DFT results

Task: estimate the PBE result for an atomically thin sheet of ordered In₀.₅Ga₀.₅Te (remark: doubtful).
Answer: electron affinity (EA) 4.15 eV